Task: estimate the r2SCAN+D4 result for the (11-20) surface of beryllium mercury sulfide (BeHgS2) [No. 160] (3.7 Å thick film).
Answer: conduction band minimum below the vacuum level 3.81 eV